- CaNi2P2 [I4/mmm], structure optimized with r2SCAN: LAK + Boltzmann transport with a constant relaxation time (remark: the same calculation in r2SCAN missed its lab check on Hall coefficients for a constant mean free path) ordinary low-field Hall coefficient RH for B ∥ a at 295 K (negative for electrons) -0.480 ×10⁻¹⁰ m³/C, weak-field ordinary Hall constant at 295 K for a c-axis field (positive if hole-like) 0.387 ×10⁻¹⁰ m³/C, ordinary RH at 295 K (low-field limit, directional average, negative if electron-like) -0.191 ×10⁻¹⁰ m³/C
- sudburyite (PdSb) [P63/mmc], r2SCAN structure: PBEsol + Boltzmann transport with a constant mean free path (remark: the same calculation in r2SCAN missed its lab check) ordinary low-field Hall coefficient RH for B ∥ a at 295 K (negative for electrons) -0.607 ×10⁻¹⁰ m³/C, weak-field ordinary Hall constant at 295 K for a c-axis field (positive if hole-like) -1.87 ×10⁻¹⁰ m³/C, ordinary RH at 295 K (low-field limit, directional average, negative if electron-like) -1.03 ×10⁻¹⁰ m³/C
- CaGe [Cmcm], r2SCAN-relaxed structure, c < a < b: HSE06 + Boltzmann transport with a constant mean free path (remark: the same calculation in r2SCAN missed its lab check; the mean Hall coefficient's sign depends on the scattering that is assumed; so anisotropic that a polycrystal's value can lie far from the mean) ordinary low-field Hall coefficient RH for B ∥ a at 295 K (negative for electrons) -12.7 ×10⁻¹⁰ m³/C, ordinary Hall effect (OHE) coefficient in a weak b-axis magnetic field at 295 K (negative for electrons) 5.55 ×10⁻¹⁰ m³/C, weak-field ordinary Hall constant at 295 K for a c-axis field (positive if hole-like) -3.24 ×10⁻¹⁰ m³/C, ordinary RH at 295 K (low-field limit, directional average, negative if electron-like) -3.47 ×10⁻¹⁰ m³/C
- NiAs-type niobium monosulfide, structure optimized with r2SCAN: PBEsol + Boltzmann transport with a constant relaxation time (remark: the same calculation in r2SCAN missed its lab check on Hall coefficients for a constant mean free path; the lattice has imaginary phonons at 295 K in one or more functionals) ordinary low-field Hall coefficient RH for B ∥ a at 295 K (negative for electrons) -2.62 ×10⁻¹⁰ m³/C, weak-field ordinary Hall constant at 295 K for a c-axis field (positive if hole-like) -1.46 ×10⁻¹⁰ m³/C, ordinary RH at 295 K (low-field limit, directional average, negative if electron-like) -2.23 ×10⁻¹⁰ m³/C
- Heusler Ni2ZnGe, structure optimized with r2SCAN: LAK + Boltzmann transport with a constant mean free path (remark: the same calculation in r2SCAN missed its lab check) weak-field ordinary Hall coefficient at 295 K 0.523 ×10⁻¹⁰ m³/C
- NiAsSe [P213], structure optimized with r2SCAN: LAK + Boltzmann transport with a constant mean free path (remark: the same calculation in r2SCAN missed its lab check; the mean Hall coefficient's sign depends on the scattering that is assumed) weak-field ordinary Hall coefficient at 295 K 1.03 ×10⁻¹⁰ m³/C
- FeSi-type AuBe, structure optimized with r2SCAN: r²SCAN + SOC + Boltzmann transport with a constant mean free path (remark: the same calculation in r2SCAN missed its lab check; the mean Hall coefficient's sign depends on the scattering that is assumed) weak-field ordinary Hall coefficient at 295 K 4.25 ×10⁻¹⁰ m³/C
- LaRu2Si2 [I4/mmm], structure optimized with r2SCAN: r²SCAN + Boltzmann transport with a constant mean free path (remark: this method missed its lab check; so anisotropic that a polycrystal's value can lie far from the mean) ordinary low-field Hall coefficient RH for B ∥ a at 295 K (negative for electrons) 2.53 ×10⁻¹⁰ m³/C, weak-field ordinary Hall constant at 295 K for a c-axis field (positive if hole-like) 3.29 ×10⁻¹⁰ m³/C, ordinary RH at 295 K (low-field limit, directional average, negative if electron-like) 2.79 ×10⁻¹⁰ m³/C
- Mo2GaC MAX phase [P63/mmc], structure optimized with r2SCAN: LAK + Boltzmann transport with a constant relaxation time (remark: the same calculation in r2SCAN missed its lab check on Hall coefficients for a constant mean free path; the mean Hall coefficient's sign depends on the scattering that is assumed; so anisotropic that a polycrystal's value can lie far from the mean) ordinary low-field Hall coefficient RH for B ∥ a at 295 K (negative for electrons) -0.398 ×10⁻¹⁰ m³/C, weak-field ordinary Hall constant at 295 K for a c-axis field (positive if hole-like) 0.456 ×10⁻¹⁰ m³/C, ordinary RH at 295 K (low-field limit, directional average, negative if electron-like) -0.114 ×10⁻¹⁰ m³/C
- YNiGa4 [Cmcm], r2SCAN structure, axes a < c < b: r²SCAN + Boltzmann transport with a constant mean free path (remark: this method missed its lab check) ordinary low-field Hall coefficient RH for B ∥ a at 295 K (negative for electrons) -0.036 ×10⁻¹⁰ m³/C, ordinary Hall effect (OHE) coefficient in a weak b-axis magnetic field at 295 K (negative for electrons) 2.87 ×10⁻¹⁰ m³/C, weak-field ordinary Hall constant at 295 K for a c-axis field (positive if hole-like) 3.49 ×10⁻¹⁰ m³/C, ordinary RH at 295 K (low-field limit, directional average, negative if electron-like) 2.11 ×10⁻¹⁰ m³/C
- C36 Laves phase TiCr2, structure optimized with r2SCAN: r²SCAN + Boltzmann transport with a constant mean free path (remark: this method missed its lab check; the mean Hall coefficient's sign depends on the scattering that is assumed; the bands' parts of the mean Hall coefficient nearly cancel, so unequal scattering could change even its sign) ordinary low-field Hall coefficient RH for B ∥ a at 295 K (negative for electrons) -2.65 ×10⁻¹⁰ m³/C, weak-field ordinary Hall constant at 295 K for a c-axis field (positive if hole-like) 3.96 ×10⁻¹⁰ m³/C, ordinary RH at 295 K (low-field limit, directional average, negative if electron-like) -0.447 ×10⁻¹⁰ m³/C
- LuNiGe3 [Cmmm], r2SCAN-relaxed structure, c < a < b: HSE06 + Boltzmann transport with a constant relaxation time (remark: the same calculation in r2SCAN missed its lab check on Hall coefficients for a constant mean free path; a component's sign depends on the scattering that is assumed; so anisotropic that a polycrystal's value can lie far from the mean) ordinary low-field Hall coefficient RH for B ∥ a at 295 K (negative for electrons) 1.68 ×10⁻¹⁰ m³/C, ordinary Hall effect (OHE) coefficient in a weak b-axis magnetic field at 295 K (negative for electrons) 2.40 ×10⁻¹⁰ m³/C, weak-field ordinary Hall constant at 295 K for a c-axis field (positive if hole-like) 1.13 ×10⁻¹⁰ m³/C, ordinary RH at 295 K (low-field limit, directional average, negative if electron-like) 1.74 ×10⁻¹⁰ m³/C
- YNiAl3 [Pnma], at the r2SCAN equilibrium geometry, lattice constants ordered b < a < c: HSE06 + Boltzmann transport with a constant mean free path (remark: the same calculation in r2SCAN missed its lab check; a component's sign depends on the scattering that is assumed; so anisotropic that a polycrystal's value can lie far from the mean) ordinary low-field Hall coefficient RH for B ∥ a at 295 K (negative for electrons) 2.57 ×10⁻¹⁰ m³/C, ordinary Hall effect (OHE) coefficient in a weak b-axis magnetic field at 295 K (negative for electrons) 6.52 ×10⁻¹⁰ m³/C, weak-field ordinary Hall constant at 295 K for a c-axis field (positive if hole-like) -0.372 ×10⁻¹⁰ m³/C, ordinary RH at 295 K (low-field limit, directional average, negative if electron-like) 2.90 ×10⁻¹⁰ m³/C
- PtTl2 [I4/mcm], structure optimized with r2SCAN: HSE06 + Boltzmann transport with a constant mean free path (remark: the same calculation in r2SCAN missed its lab check; a component's sign depends on the scattering that is assumed) ordinary low-field Hall coefficient RH for B ∥ a at 295 K (negative for electrons) -2.65 ×10⁻¹⁰ m³/C, weak-field ordinary Hall constant at 295 K for a c-axis field (positive if hole-like) -4.89 ×10⁻¹⁰ m³/C, ordinary RH at 295 K (low-field limit, directional average, negative if electron-like) -3.40 ×10⁻¹⁰ m³/C
- Heusler MgNi2Sn, structure optimized with r2SCAN: LAK + Boltzmann transport with a constant mean free path (remark: the same calculation in r2SCAN missed its lab check) weak-field ordinary Hall coefficient at 295 K 0.669 ×10⁻¹⁰ m³/C
- NaCu4S4 [P-3m1], r2SCAN structure: PBEsol + Boltzmann transport with a constant mean free path (remark: the same calculation in r2SCAN missed its lab check; so anisotropic that a polycrystal's value can lie far from the mean; numerically unsure, as it hardly conducts in one direction) ordinary low-field Hall coefficient RH for B ∥ a at 295 K (negative for electrons) 6.82 ×10⁻¹⁰ m³/C, weak-field ordinary Hall constant at 295 K for a c-axis field (positive if hole-like) 10.2 ×10⁻¹⁰ m³/C, ordinary RH at 295 K (low-field limit, directional average, negative if electron-like) 7.96 ×10⁻¹⁰ m³/C
- SrAu2Ga2 [P4/nmm], structure optimized with r2SCAN: r²SCAN + SOC + Boltzmann transport with a constant relaxation time (remark: the same calculation in r2SCAN missed its lab check on Hall coefficients for a constant mean free path; the mean Hall coefficient's sign depends on the scattering that is assumed; so anisotropic that a polycrystal's value can lie far from the mean) ordinary low-field Hall coefficient RH for B ∥ a at 295 K (negative for electrons) 0.293 ×10⁻¹⁰ m³/C, weak-field ordinary Hall constant at 295 K for a c-axis field (positive if hole-like) -1.22 ×10⁻¹⁰ m³/C, ordinary RH at 295 K (low-field limit, directional average, negative if electron-like) -0.211 ×10⁻¹⁰ m³/C
- Sc5Pd4Si6 [Immm], relaxed using the r2SCAN functional, a the shortest axis and c the longest: r²SCAN + Boltzmann transport with a constant mean free path (remark: this method missed its lab check; the bands' parts of the mean Hall coefficient nearly cancel, so unequal scattering could change even its sign; so anisotropic that a polycrystal's value can lie far from the mean) ordinary low-field Hall coefficient RH for B ∥ a at 295 K (negative for electrons) -8.44 ×10⁻¹⁰ m³/C, ordinary Hall effect (OHE) coefficient in a weak b-axis magnetic field at 295 K (negative for electrons) 5.22 ×10⁻¹⁰ m³/C, weak-field ordinary Hall constant at 295 K for a c-axis field (positive if hole-like) 12.5 ×10⁻¹⁰ m³/C, ordinary RH at 295 K (low-field limit, directional average, negative if electron-like) 3.08 ×10⁻¹⁰ m³/C
- A15 Zr3Au, structure optimized with r2SCAN: PBEsol + Boltzmann transport with a constant relaxation time (remark: the same calculation in r2SCAN missed its lab check on Hall coefficients for a constant mean free path; the mean Hall coefficient's sign depends on the scattering that is assumed) weak-field ordinary Hall coefficient at 295 K -0.289 ×10⁻¹⁰ m³/C
- La3Ir2 [R-3], r2SCAN structure: PBEsol + Boltzmann transport with a constant relaxation time (remark: the same calculation in r2SCAN missed its lab check on Hall coefficients for a constant mean free path; the structure isn't fully relaxed) ordinary low-field Hall coefficient RH for B ∥ a at 295 K (negative for electrons) -0.039 ×10⁻¹⁰ m³/C, weak-field ordinary Hall constant at 295 K for a c-axis field (positive if hole-like) -12.1 ×10⁻¹⁰ m³/C, ordinary RH at 295 K (low-field limit, directional average, negative if electron-like) -4.07 ×10⁻¹⁰ m³/C
- LuSn2 [Cmcm], r2SCAN-relaxed structure, c < a < b: HSE06 + Boltzmann transport with a constant mean free path (remark: the same calculation in r2SCAN missed its lab check; the mean Hall coefficient's sign depends on the scattering that is assumed) ordinary low-field Hall coefficient RH for B ∥ a at 295 K (negative for electrons) 0.519 ×10⁻¹⁰ m³/C, ordinary Hall effect (OHE) coefficient in a weak b-axis magnetic field at 295 K (negative for electrons) -0.369 ×10⁻¹⁰ m³/C, weak-field ordinary Hall constant at 295 K for a c-axis field (positive if hole-like) -0.137 ×10⁻¹⁰ m³/C, ordinary RH at 295 K (low-field limit, directional average, negative if electron-like) 0.004 ×10⁻¹⁰ m³/C
- LiPdGa2 [Fm-3m]: r²SCAN + Boltzmann transport with electron-phonon scattering (remark: this method missed its lab check on Hall coefficients for a constant mean free path) weak-field ordinary Hall coefficient at 295 K 1.05 ×10⁻¹⁰ m³/C, Hall mobility limited by electron-phonon scattering at T = 295 K 9.9 cm²/Vs
- eta-AuSn4 [Ccce], r2SCAN-relaxed structure, c < a < b: r²SCAN + Boltzmann transport with a constant relaxation time (remark: this method missed its lab check on Hall coefficients for a constant mean free path) ordinary low-field Hall coefficient RH for B ∥ a at 295 K (negative for electrons) 1.28 ×10⁻¹⁰ m³/C, ordinary Hall effect (OHE) coefficient in a weak b-axis magnetic field at 295 K (negative for electrons) -1.45 ×10⁻¹⁰ m³/C, weak-field ordinary Hall constant at 295 K for a c-axis field (positive if hole-like) -0.489 ×10⁻¹⁰ m³/C, ordinary RH at 295 K (low-field limit, directional average, negative if electron-like) -0.219 ×10⁻¹⁰ m³/C
- SrPb [Cmcm], r2SCAN-relaxed structure, c < a < b: PBEsol + Boltzmann transport with a constant mean free path (remark: the same calculation in r2SCAN missed its lab check; a component's sign depends on the scattering that is assumed; so anisotropic that a polycrystal's value can lie far from the mean) ordinary low-field Hall coefficient RH for B ∥ a at 295 K (negative for electrons) -20.4 ×10⁻¹⁰ m³/C, ordinary Hall effect (OHE) coefficient in a weak b-axis magnetic field at 295 K (negative for electrons) 1.33 ×10⁻¹⁰ m³/C, weak-field ordinary Hall constant at 295 K for a c-axis field (positive if hole-like) -5.66 ×10⁻¹⁰ m³/C, ordinary RH at 295 K (low-field limit, directional average, negative if electron-like) -8.25 ×10⁻¹⁰ m³/C
- Ca3Ir4Si4 [I-43m], r2SCAN structure: LAK + Boltzmann transport with a constant mean free path (remark: the same calculation in r2SCAN missed its lab check) weak-field ordinary Hall coefficient at 295 K -0.779 ×10⁻¹⁰ m³/C
- Rh8Zn5B4 [Cmmm], r2SCAN-relaxed structure, c < a < b: PBEsol + Boltzmann transport with a constant mean free path (remark: the same calculation in r2SCAN missed its lab check; so anisotropic that a polycrystal's value can lie far from the mean) ordinary low-field Hall coefficient RH for B ∥ a at 295 K (negative for electrons) 3.28 ×10⁻¹⁰ m³/C, ordinary Hall effect (OHE) coefficient in a weak b-axis magnetic field at 295 K (negative for electrons) 1.60 ×10⁻¹⁰ m³/C, weak-field ordinary Hall constant at 295 K for a c-axis field (positive if hole-like) 0.338 ×10⁻¹⁰ m³/C, ordinary RH at 295 K (low-field limit, directional average, negative if electron-like) 1.74 ×10⁻¹⁰ m³/C
- CaPdSi [P21/c], r2SCAN structure, axes b < a < c: r²SCAN + Boltzmann transport with a constant relaxation time (remark: this method missed its lab check on Hall coefficients for a constant mean free path; a component's sign depends on the scattering that is assumed) ordinary RH at 295 K (low-field limit, directional average, negative if electron-like) 6.84 ×10⁻¹⁰ m³/C
- Pt5HgP [P4/mmm], structure optimized with r2SCAN: HSE06 + Boltzmann transport with a constant relaxation time (remark: the same calculation in r2SCAN missed its lab check on Hall coefficients for a constant mean free path; a component's sign depends on the scattering that is assumed) ordinary low-field Hall coefficient RH for B ∥ a at 295 K (negative for electrons) 0.216 ×10⁻¹⁰ m³/C, weak-field ordinary Hall constant at 295 K for a c-axis field (positive if hole-like) -0.140 ×10⁻¹⁰ m³/C, ordinary RH at 295 K (low-field limit, directional average, negative if electron-like) 0.097 ×10⁻¹⁰ m³/C
- CaPd2As2 [I4/mmm], structure optimized with r2SCAN: HSE06 + Boltzmann transport with a constant mean free path (remark: the same calculation in r2SCAN missed its lab check) ordinary low-field Hall coefficient RH for B ∥ a at 295 K (negative for electrons) -0.505 ×10⁻¹⁰ m³/C, weak-field ordinary Hall constant at 295 K for a c-axis field (positive if hole-like) -0.310 ×10⁻¹⁰ m³/C, ordinary RH at 295 K (low-field limit, directional average, negative if electron-like) -0.440 ×10⁻¹⁰ m³/C
- CuAl2-type dimolybdenum boride, structure optimized with r2SCAN: LAK + Boltzmann transport with a constant relaxation time (remark: the same calculation in r2SCAN missed its lab check on Hall coefficients for a constant mean free path; the lattice has imaginary phonons at 295 K in one or more functionals) ordinary low-field Hall coefficient RH for B ∥ a at 295 K (negative for electrons) -2.75 ×10⁻¹⁰ m³/C, weak-field ordinary Hall constant at 295 K for a c-axis field (positive if hole-like) -1.91 ×10⁻¹⁰ m³/C, ordinary RH at 295 K (low-field limit, directional average, negative if electron-like) -2.47 ×10⁻¹⁰ m³/C
- θ-Ni2Si [P63/mmc], r2SCAN structure: PBEsol + Boltzmann transport with a constant relaxation time (remark: the same calculation in r2SCAN missed its lab check on Hall coefficients for a constant mean free path; the lattice has imaginary phonons at 295 K in one or more functionals) ordinary low-field Hall coefficient RH for B ∥ a at 295 K (negative for electrons) 0.315 ×10⁻¹⁰ m³/C, weak-field ordinary Hall constant at 295 K for a c-axis field (positive if hole-like) 1.81 ×10⁻¹⁰ m³/C, ordinary RH at 295 K (low-field limit, directional average, negative if electron-like) 0.813 ×10⁻¹⁰ m³/C
- YZn5 [P6/mmm], structure optimized with r2SCAN: r²SCAN + SOC + Boltzmann transport with a constant mean free path (remark: the same calculation in r2SCAN missed its lab check) ordinary low-field Hall coefficient RH for B ∥ a at 295 K (negative for electrons) 1.92 ×10⁻¹⁰ m³/C, weak-field ordinary Hall constant at 295 K for a c-axis field (positive if hole-like) 2.26 ×10⁻¹⁰ m³/C, ordinary RH at 295 K (low-field limit, directional average, negative if electron-like) 2.04 ×10⁻¹⁰ m³/C